Computed values

When an S atom (in a molecule with no bond to the surface; bonded to H and C; accepting an H bond from O, donating an H bond to O) of intact adsorbed HexSH on OH/H-terminated Si(100)-(2×1) (one of each per dimer, all OH on the same side of the dimer row) (coverage 0.85 × 10¹⁴ cm⁻²) is calculated with r²SCAN ΔSCF on r²SCAN+rVV10 geometries (remark: its lab check passed, but had no case like this; the surface is metastable, as it has a lower form), the core-level S 2p3/2 binding energy (from the vacuum level of the adsorbate-free surface, calibrated to one measured line) is 167.90 eV.